Calculated properties

- KCuC2 [P4/mmm]: r2SCAN+D3(BJ) E_f 0.24 eV atom⁻¹
- Au3AgIn3Bi2 [C2221]: r2SCAN+SOC (remark: doubtful: it includes the strain energy of another functional's geometry) E_f -0.09 eV atom⁻¹
- LuVNO [P4/mmm]: WC (remark: doubtful: it includes the strain energy of another functional's geometry) E_f -2.04 eV atom⁻¹
- tetragonal Ge2 Se1 Te1 [P4/mmm, No. 123]: r²SCAN E_f -0.03 eV atom⁻¹
- trigonal Se1 Te1 Zr1 [P3̄m1, No. 164]: r²SCAN (remark: doubtful: it includes the strain energy of another functional's geometry) E_f -1.31 eV atom⁻¹
- orthorhombic Ge2 Nb1 Ru4 Si2 Zr2 [Immm, No. 71]: BLYP (remark: doubtful: it includes the strain energy of another functional's geometry) E_f -0.45 eV atom⁻¹
- VCoGe [I4mm]: LDA E_f -0.23 eV atom⁻¹
- orthorhombic Bi1 Ca2 O6 Ta1 [Amm2, No. 38]: r²SCAN E_f -2.64 eV atom⁻¹
- CeNiHg [P-62m]: GGA-PBEsol E_f -0.35 eV atom⁻¹
- trigonal Cd3 Hg3 S1 Se5 [P3m1, No. 156]: r²SCAN (remark: doubtful: it includes the strain energy of another functional's geometry) E_f -0.51 eV atom⁻¹
- rhombohedral As2 S1 Se2 [R3̄m, No. 166]: rev-vdW-DF2 E_f -0.17 eV atom⁻¹
- rhombohedral Pb4 S1 Se3 [R3̄m, No. 166]: MS-PBEl E_f -0.48 eV atom⁻¹
- monoclinic Hf3 Mn2 Si4 [C2/m, No. 12]: GGA-PBEsol E_f -0.72 eV atom⁻¹
- Fe4PtNi [Cmmm]: r²SCAN (remark: doubtful: it includes the strain energy of another functional's geometry) E_f -0.10 eV atom⁻¹
- TiAg2Pt [P4/mmm]: vdW-DF-C09 (remark: doubtful: it includes the strain energy of another functional's geometry) E_f -0.15 eV atom⁻¹
- Mn2NiAl3 [P4/mmm]: rSCAN (remark: doubtful: it includes the strain energy of another functional's geometry) E_f -0.45 eV atom⁻¹
- orthorhombic Mo1 S8 V2 W1 [Pmm2, No. 25]: r2SCAN+D3(BJ) E_f -1.04 eV atom⁻¹
- tetragonal Fe1 Ga5 Ta1 [P4/mmm, No. 123]: PET-OMat-S (machine-learned potential) E_f -0.11 eV atom⁻¹
- monoclinic C₄H₉PO₄Se [Pc, No. 7]: MACE-MPA-0+D3(BJ) (machine-learned potential) E_f -0.56 eV atom⁻¹
- monoclinic Br2 Nb1 Se1 [C2, No. 5]: rev-vdW-DF2 E_f -0.93 eV atom⁻¹
- monoclinic Ge1 Pb1 Si3 [C2/m, No. 12]: SOGGA11 E_f 0.20 eV atom⁻¹
- UPdSn [P6/mmm]: optB86b-vdW E_f -0.23 eV atom⁻¹
- orthorhombic Ge2 Ni4 Si2 Zr3 [Immm, No. 71]: PET-OMat-S (machine-learned potential) E_f -0.82 eV atom⁻¹
- tetragonal Fe1 Ga3 Ir2 [P4/mmm, No. 123]: LDA E_f -0.35 eV atom⁻¹